According to r2SCAN meta-GGA, CaAgAl4 (space group Cmcm) has a plasma frequency of 4.37 eV, a Fermi-surface rms average of vF of 8.11 ×10⁵ m/s, a bulk resistivity × electron mean free path of 22.2 ×10⁻¹⁶ Ω m², a ħω_p,min of 3.32 eV, a Drude plasma energy (maximum over directions) of 5.56 eV and an electrical resistivity times electron mean free path (ρ·λ) for transport along the best axis of 14.6 ×10⁻¹⁶ Ω m².
At the r2SCAN meta-GGA level, Ca₄In₂Ga (space group R-3m) shows a plasma frequency of 2.67 eV, a Fermi-surface rms average of vF of 3.99 ×10⁵ m/s, a bulk resistivity × electron mean free path of 30.2 ×10⁻¹⁶ Ω m², a ħω_p,min of 2.34 eV, a Drude plasma energy (maximum over directions) of 2.81 eV and an electrical resistivity times electron mean free path (ρ·λ) for transport along the best axis of 26.5 ×10⁻¹⁶ Ω m².
At the r2SCAN meta-GGA level, Sc5HfAl4 (space group P4/mmm) shows a plasma frequency of 3.11 eV, a Fermi-surface rms average of vF of 3.45 ×10⁵ m/s, a bulk resistivity × electron mean free path of 20.0 ×10⁻¹⁶ Ω m², a ħω_p,min of 1.54 eV, a Drude plasma energy (maximum over directions) of 3.65 eV and an electrical resistivity times electron mean free path (ρ·λ) for transport along the best axis of 15.0 ×10⁻¹⁶ Ω m².
At the r2SCAN+U level, Ag5Cu3F12 (space group P-62m) shows a plasma frequency of 0.39 eV, a Fermi-surface rms average of vF of 0.55 ×10⁵ m/s, a bulk resistivity × electron mean free path of 192 ×10⁻¹⁶ Ω m², a ħω_p,min of 0.24 eV, a Drude plasma energy (maximum over directions) of 0.58 eV and an electrical resistivity times electron mean free path (ρ·λ) for transport along the best axis of 92.3 ×10⁻¹⁶ Ω m².
At the r2SCAN meta-GGA level, CaY₂Ag₃In₃ (space group Amm2) shows a plasma frequency of 3.60 eV, a Fermi-surface rms average of vF of 4.84 ×10⁵ m/s, a bulk resistivity × electron mean free path of 19.8 ×10⁻¹⁶ Ω m², a ħω_p,min of 2.64 eV, a Drude plasma energy (maximum over directions) of 4.95 eV and an electrical resistivity times electron mean free path (ρ·λ) for transport along the best axis of 11.2 ×10⁻¹⁶ Ω m².
At the r2SCAN meta-GGA level, HfZr₂TiN (space group P4/mmm) shows a plasma frequency of 2.96 eV, a Fermi-surface rms average of vF of 3.24 ×10⁵ m/s, a bulk resistivity × electron mean free path of 18.6 ×10⁻¹⁶ Ω m², a ħω_p,min of 2.87 eV, a Drude plasma energy (maximum over directions) of 3.01 eV and an electrical resistivity times electron mean free path (ρ·λ) for transport along the best axis of 18.2 ×10⁻¹⁶ Ω m².
According to r2SCAN meta-GGA, La₅Ga₂Si (space group I4/mcm) has a plasma frequency of 1.83 eV, a Fermi-surface rms average of vF of 2.16 ×10⁵ m/s, a bulk resistivity × electron mean free path of 34.5 ×10⁻¹⁶ Ω m², a ħω_p,min of 1.78 eV, a Drude plasma energy (maximum over directions) of 1.94 eV and an electrical resistivity times electron mean free path (ρ·λ) for transport along the best axis of 31.8 ×10⁻¹⁶ Ω m².
At the r2SCAN meta-GGA level, Sr₆NiPt (space group P-31c) shows a plasma frequency of 1.71 eV, a Fermi-surface rms average of vF of 2.72 ×10⁵ m/s, a bulk resistivity × electron mean free path of 49.0 ×10⁻¹⁶ Ω m², a ħω_p,min of 1.67 eV, a Drude plasma energy (maximum over directions) of 1.81 eV and an electrical resistivity times electron mean free path (ρ·λ) for transport along the best axis of 43.1 ×10⁻¹⁶ Ω m².
At the r2SCAN meta-GGA level, Ca₂Pd₆InB (space group C2/m) shows a plasma frequency of 3.97 eV, a Fermi-surface rms average of vF of 5.86 ×10⁵ m/s, a bulk resistivity × electron mean free path of 19.0 ×10⁻¹⁶ Ω m², a ħω_p,min of 3.51 eV, a Drude plasma energy (maximum over directions) of 4.73 eV and an electrical resistivity times electron mean free path (ρ·λ) for transport along the best axis of 14.0 ×10⁻¹⁶ Ω m².
At the r2SCAN meta-GGA level, Hf₄N₃ (space group I4/mmm) shows a plasma frequency of 4.44 eV, a Fermi-surface rms average of vF of 4.87 ×10⁵ m/s, a bulk resistivity × electron mean free path of 14.2 ×10⁻¹⁶ Ω m², a ħω_p,min of 4.27 eV, a Drude plasma energy (maximum over directions) of 4.75 eV and an electrical resistivity times electron mean free path (ρ·λ) for transport along the best axis of 14.1 ×10⁻¹⁶ Ω m².
According to r2SCAN+U, Tl2Mn3O8 (space group C2/m) has a plasma frequency of 0.76 eV, a Fermi-surface rms average of vF of 1.61 ×10⁵ m/s, a bulk resistivity × electron mean free path of 157 ×10⁻¹⁶ Ω m², a ħω_p,min of 0.23 eV, a Drude plasma energy (maximum over directions) of 1.01 eV and an electrical resistivity times electron mean free path (ρ·λ) for transport along the best axis of 92.6 ×10⁻¹⁶ Ω m².
At the r2SCAN meta-GGA level, PdCu₂Ga₃ (space group Pmc2₁) shows a plasma frequency of 5.60 eV, a Fermi-surface rms average of vF of 8.63 ×10⁵ m/s, a bulk resistivity × electron mean free path of 14.6 ×10⁻¹⁶ Ω m², a ħω_p,min of 4.41 eV, a Drude plasma energy (maximum over directions) of 6.92 eV and an electrical resistivity times electron mean free path (ρ·λ) for transport along the best axis of 11.1 ×10⁻¹⁶ Ω m².
At the r2SCAN meta-GGA level, Ca₃Mg₇Ir₄ (space group C2/m) shows a plasma frequency of 2.85 eV, a Fermi-surface rms average of vF of 4.73 ×10⁵ m/s, a bulk resistivity × electron mean free path of 31.3 ×10⁻¹⁶ Ω m², a ħω_p,min of 2.60 eV, a Drude plasma energy (maximum over directions) of 2.99 eV and an electrical resistivity times electron mean free path (ρ·λ) for transport along the best axis of 27.7 ×10⁻¹⁶ Ω m².
According to r2SCAN+U, K₃MnRe₂O₉ (space group P-3m1) has a plasma frequency of 2.02 eV, a Fermi-surface rms average of vF of 3.37 ×10⁵ m/s, a bulk resistivity × electron mean free path of 44.4 ×10⁻¹⁶ Ω m², a ħω_p,min of 1.58 eV, a Drude plasma energy (maximum over directions) of 2.21 eV and an electrical resistivity times electron mean free path (ρ·λ) for transport along the best axis of 38.1 ×10⁻¹⁶ Ω m².
According to r2SCAN+U, CuFeAtO₆ (space group P4₂nm) has a plasma frequency of 1.51 eV, a Fermi-surface rms average of vF of 2.35 ×10⁵ m/s, a bulk resistivity × electron mean free path of 52.8 ×10⁻¹⁶ Ω m², a ħω_p,min of 0.82 eV, a Drude plasma energy (maximum over directions) of 1.76 eV and an electrical resistivity times electron mean free path (ρ·λ) for transport along the best axis of 39.7 ×10⁻¹⁶ Ω m².
At the r2SCAN meta-GGA level, Sc₉Mg₃O₂ (space group P-3m1) shows a plasma frequency of 2.18 eV, a Fermi-surface rms average of vF of 2.07 ×10⁵ m/s, a bulk resistivity × electron mean free path of 22.5 ×10⁻¹⁶ Ω m², a ħω_p,min of 1.82 eV, a Drude plasma energy (maximum over directions) of 2.34 eV and an electrical resistivity times electron mean free path (ρ·λ) for transport along the best axis of 19.4 ×10⁻¹⁶ Ω m².
At the r2SCAN+U level, Sr₄ZnFe₃O₁₂ (space group Im-3m) shows a plasma frequency of 2.73 eV, a Fermi-surface rms average of vF of 3.42 ×10⁵ m/s, a bulk resistivity × electron mean free path of 27.4 ×10⁻¹⁶ Ω m² and a transport spin polarisation of 58 %.
According to r2SCAN meta-GGA, Ca₃PdAu₈ (space group R3m) has a plasma frequency of 4.85 eV, a Fermi-surface rms average of vF of 7.48 ×10⁵ m/s, a bulk resistivity × electron mean free path of 17.1 ×10⁻¹⁶ Ω m², a ħω_p,min of 4.81 eV, a Drude plasma energy (maximum over directions) of 4.86 eV and an electrical resistivity times electron mean free path (ρ·λ) for transport along the best axis of 16.7 ×10⁻¹⁶ Ω m².
At the r2SCAN meta-GGA level, V12Zn3Ga (space group Pmmm) shows a plasma frequency of 1.94 eV, a Fermi-surface rms average of vF of 1.35 ×10⁵ m/s, a bulk resistivity × electron mean free path of 20.3 ×10⁻¹⁶ Ω m², a ħω_p,min of 1.50 eV, a Drude plasma energy (maximum over directions) of 2.38 eV and an electrical resistivity times electron mean free path (ρ·λ) for transport along the best axis of 15.8 ×10⁻¹⁶ Ω m².
At the r2SCAN meta-GGA level, La₂Co₃Al₉ (space group C2/c) shows a plasma frequency of 2.51 eV, a Fermi-surface rms average of vF of 2.85 ×10⁵ m/s, a bulk resistivity × electron mean free path of 24.3 ×10⁻¹⁶ Ω m², a ħω_p,min of 1.69 eV, a Drude plasma energy (maximum over directions) of 2.99 eV and an electrical resistivity times electron mean free path (ρ·λ) for transport along the best axis of 18.0 ×10⁻¹⁶ Ω m².
According to r2SCAN meta-GGA, CaPd₅Si₃ (space group Pnma) has a plasma frequency of 3.39 eV, a Fermi-surface rms average of vF of 4.43 ×10⁵ m/s, a bulk resistivity × electron mean free path of 20.5 ×10⁻¹⁶ Ω m², a ħω_p,min of 2.43 eV, a Drude plasma energy (maximum over directions) of 3.93 eV and an electrical resistivity times electron mean free path (ρ·λ) for transport along the best axis of 15.3 ×10⁻¹⁶ Ω m².
According to r2SCAN meta-GGA, Pd₄Pt₃Ag (space group C2/m) has a plasma frequency of 4.08 eV, a Fermi-surface rms average of vF of 2.72 ×10⁵ m/s, a bulk resistivity × electron mean free path of 10.6 ×10⁻¹⁶ Ω m², a ħω_p,min of 3.86 eV, a Drude plasma energy (maximum over directions) of 4.33 eV and an electrical resistivity times electron mean free path (ρ·λ) for transport along the best axis of 9.38 ×10⁻¹⁶ Ω m².
According to r2SCAN meta-GGA, La₅Sn₃Cl (space group P6₃/mcm) has a plasma frequency of 1.45 eV, a Fermi-surface rms average of vF of 2.45 ×10⁵ m/s, a bulk resistivity × electron mean free path of 60.8 ×10⁻¹⁶ Ω m², a ħω_p,min of 1.07 eV, a Drude plasma energy (maximum over directions) of 2.01 eV and an electrical resistivity times electron mean free path (ρ·λ) for transport along the best axis of 32.1 ×10⁻¹⁶ Ω m².
According to r2SCAN meta-GGA, BaPtIn₂ (space group Cmcm) has a plasma frequency of 3.73 eV, a Fermi-surface rms average of vF of 5.94 ×10⁵ m/s, a bulk resistivity × electron mean free path of 22.1 ×10⁻¹⁶ Ω m², a ħω_p,min of 3.53 eV, a Drude plasma energy (maximum over directions) of 3.95 eV and an electrical resistivity times electron mean free path (ρ·λ) for transport along the best axis of 20.3 ×10⁻¹⁶ Ω m².